## tetragonal Ge2HfTiO6 (I4mm, No. 107), under an applied pressure of 6 GPa
DFT-PBE results
volume per atom: 12.5 Å^3/atom

## orthorhombic TaMo3 (Immm, No. 71)
DFT-PBEsol results
volume per atom: 15.8 Å^3/atom

## ScAlN2 (P4/mmm), at 9 GPa
DFT-PBE results
volume per atom: 9.8 Å^3/atom

## WMoO6 (Cmcm), -4.5% biaxial strain in the (001) plane
DFT (LDA) results
volume per atom: 12.6 Å^3/atom